crystal	symmetry	case	theory	remark	result
TaNb$_{3}$Zn$_{12}$	P$\bar{6}$m2, hexagonal	-	DFT (PBEsol)	-	mean density of states in a window of roughly ±0.4 eV centred on E$_{F}$ 0.549 states/eV per atom; highest Gamma-point phonon wavenumber of the calculated cell 234.8 cm^-1
MnFe3Al4	P4/mmm	Cr substituting for Fe (site 2 of 2), 1 in 12	BEEF-vdW	-	mean density of states in a window of roughly ±0.4 eV centred on E$_{F}$ 0.866 states/eV per atom; spin polarisation of the electronic states near the Fermi level -55.02 %; total spin magnetic moment of the cell 19.41 Bohr magnetons; largest on-site spin moment 2.543 Bohr magnetons
NbIr	Pmma, orthorhombic	Ta atom occupying a Nb lattice site ($\mathrm{Ta_{Nb}}$) (site 1 of 2), site fraction 1/12	HSE06 hybrid DFT	-	mean density of states in a window of roughly ±0.4 eV centred on E$_{F}$ 0.675 states/eV per atom
SrTiPd$_{6}$	P4/mmm, tetragonal	neutral Sr vacancy defect ($\mathrm{Vac_{Sr}}$), 32 atoms/cell	r2SCAN meta-GGA	-	mean density of states in a window of roughly ±0.4 eV centred on E$_{F}$ 0.663 states/eV per atom
Ru$_{7}$Ir$_{3}$	P$\bar{6}$m2, hexagonal	Fe atom occupying a Ru lattice site ($\mathrm{Fe_{Ru}}$) (site 4 of 4), 14.3% Fe-doped	HSE06 hybrid DFT	-	mean density of states in a window of roughly ±0.4 eV centred on E$_{F}$ 0.696 states/eV per atom; spin polarisation of the electronic states near the Fermi level -8.61 %; total spin magnetic moment of the cell 3.145 Bohr magnetons; largest on-site spin moment 3.454 Bohr magnetons
La$_{6}$CN$_{2}$O$_{3}$	C2/m, monoclinic	F atom occupying an O lattice site ($\mathrm{F_{O}}$) (site 1 of 2), 16.7% F-doped	HSE06 hybrid DFT	-	mean density of states in a window of roughly ±0.4 eV centred on E$_{F}$ 0.239 states/eV per atom
Nb13Rh3	Amm2	-	r2SCAN meta-GGA	-	mean density of states in a window of roughly ±0.4 eV centred on E$_{F}$ 0.800 states/eV per atom
Ti$_{2}$InS	R$\bar{3}$m, rhombohedral	Hf atom occupying a Ti lattice site ($\mathrm{Hf_{Ti}}$), site fraction 1/14	DFT (PBEsol)	-	mean density of states in a window of roughly ±0.4 eV centred on E$_{F}$ 0.783 states/eV per atom
Y2NiPdAs2	Pmc21	-	DFT (PBEsol)	-	mean density of states in a window of roughly ±0.4 eV centred on E$_{F}$ 0.395 states/eV per atom
MnNi$_{2}$Zn	P4/mmm, tetragonal	-	r2SCAN meta-GGA	doubtful: it relaxed to a cell whose proportions differ from the given one's by over 8%	mean density of states in a window of roughly ±0.4 eV centred on E$_{F}$ 0.317 states/eV per atom; spin polarisation of the electronic states near the Fermi level -5.72 %; largest on-site spin moment 3.775 Bohr magnetons
W7Mo5	Cmmm	Re substituting for W (site 2 of 3), 1 in 14	BEEF-vdW	-	mean density of states in a window of roughly ±0.4 eV centred on E$_{F}$ 0.601 states/eV per atom
MgScPd$_{4}$Ga$_{2}$	R$\bar{3}$m, rhombohedral	neutral Sc vacancy defect ($\mathrm{Vac_{Sc}}$), 32 atoms/cell	DFT (PBEsol)	-	mean density of states in a window of roughly ±0.4 eV centred on E$_{F}$ 0.473 states/eV per atom
Ba$_{2}$Au$_{5}$Ag$_{5}$	Pmmm, orthorhombic	Cs atom occupying a Ba lattice site ($\mathrm{Cs_{Ba}}$) (next to 12 Ag and 6 Au), 25% Cs-doped	r2SCAN-L	-	mean density of states in a window of roughly ±0.4 eV centred on E$_{F}$ 0.361 states/eV per atom
Hf2GeSb	P63/mmc	-	optPBE-vdW	-	mean density of states in a window of roughly ±0.4 eV centred on E$_{F}$ 0.473 states/eV per atom
Mg$_{3}$La$_{4}$Zn	P4/mmm, tetragonal	neutral Zn vacancy defect ($\mathrm{Vac_{Zn}}$), 32 atoms/cell	r2SCAN meta-GGA	-	mean density of states in a window of roughly ±0.4 eV centred on E$_{F}$ 0.991 states/eV per atom
V$_{4}$AuC$_{3}$	P6$_{3}$/mmc, hexagonal	-	vdW-DF-C09	-	mean density of states in a window of roughly ±0.4 eV centred on E$_{F}$ 0.581 states/eV per atom
Sr2Pt3GaSi4	C222	Al substituting for Si (site 1 of 3), 1 in 12	r2SCAN meta-GGA	-	mean density of states in a window of roughly ±0.4 eV centred on E$_{F}$ 0.360 states/eV per atom
WAl$_{3}$	Pmm2, orthorhombic	Mo atom occupying a W lattice site ($\mathrm{Mo_{W}}$), site fraction 1/8	DFT (PBEsol)	-	mean density of states in a window of roughly ±0.4 eV centred on E$_{F}$ 0.350 states/eV per atom
RuIr$_{3}$	P6$_{3}$/mmc, hexagonal	Pd atom occupying an Ir lattice site ($\mathrm{Pd_{Ir}}$), site fraction 1/18	HSE06 hybrid DFT	-	mean density of states in a window of roughly ±0.4 eV centred on E$_{F}$ 0.868 states/eV per atom
orthorhombic WP$_{2}$	-	Ag atom occupying a W lattice site ($\mathrm{Ag_{W}}$), 8.33% Ag-doped	HSE06 hybrid DFT	doubtful: the average over energy may be far from the value at the Fermi level itself, and can even change the other way	mean density of states in a window of roughly ±0.4 eV centred on E$_{F}$ 0.129 states/eV per atom
NbW$_{2}$MoTe$_{8}$	P3m1, trigonal	-	r2SCAN+SOC	-	mean density of states in a window of roughly ±0.4 eV centred on E$_{F}$ 0.284 states/eV per atom
EuRu2P2	I4/mmm	Cu substituting for Ru, 1 in 10	HISS	-	mean density of states in a window of roughly ±0.4 eV centred on E$_{F}$ 0.285 states/eV per atom; spin polarisation of the electronic states near the Fermi level 7.25 %; total spin magnetic moment of the cell 36.47 Bohr magnetons; largest on-site spin moment 6.942 Bohr magnetons
Ba$_{6}$GaSb$_{2}$	P31m, trigonal	neutral H at an interstitial site ($\mathrm{H_{i}}$), 27 atoms/cell	HSE03	-	mean density of states in a window of roughly ±0.4 eV centred on E$_{F}$ 0.697 states/eV per atom
Au7Ag6	R-3m	Pb substituting for Ag (16-fold site), 1 in 24	DFT (PBEsol)	-	mean density of states in a window of roughly ±0.4 eV centred on E$_{F}$ 0.274 states/eV per atom